Calculated properties

* MnFe2Pd3Ni6 (space group Pmm2), +2.4% biaxial strain in the (001) plane: vdW-DF-C09 electronic density of states near the Fermi level (within about 0.4 eV) 0.833 states/eV per atom, spin polarization P close to the Fermi level -43.38 %, maximum local spin moment 3.399 μ_B
* trigonal CuZnO2 (space group P3m1, #156): DFT (PBEsol) electronic density of states near the Fermi level (within about 0.4 eV) 0.697 states/eV per atom
* Tl2Ba2CuO6 (space group Cmce), -0.8% biaxial strain in the (001) plane: DFT (PBE) electronic density of states near the Fermi level (within about 0.4 eV) 0.136 states/eV per atom, E_strain 1.102 meV per atom
* Sn2GeSi (space group Pm), +1.2% shear strain between [010] and [100]: PBE+D3 electronic density of states near the Fermi level (within about 0.4 eV) 0.087 states/eV per atom, E_strain 0.407 meV per atom, σ_shear 0.384 GPa
* monoclinic Co3NiSi8 (space group C2/m, #12), uniaxial strain ε = +1% along [010]: DFT (PBEsol) electronic density of states near the Fermi level (within about 0.4 eV) 0.283 states/eV per atom, E_strain 0.868 meV per atom, uniaxial stress (+ tensile, − compressive) 2.219 GPa
* trigonal Mo3Si5C8 (space group P3m1, #156), (10-10) in-plane biaxial strain of +2%: r2SCAN meta-GGA electronic density of states near the Fermi level (within about 0.4 eV) 0.379 states/eV per atom, E_strain 11.96 meV per atom, half-trace of the in-plane stress tensor (compression negative) 8.589 GPa
* Ta4Co7Cu (space group C2/m), -1% biaxial strain in the (100) plane: DFT-LDA electronic density of states near the Fermi level (within about 0.4 eV) 1.346 states/eV per atom
* monoclinic TiRu2IrO8 (space group P2/m, #10), uniaxial strain ε = +0.8% along [100]: vdW-DF2 electronic density of states near the Fermi level (within about 0.4 eV) 0.625 states/eV per atom, E_strain 0.219 meV per atom, uniaxial stress (+ tensile, − compressive) 0.724 GPa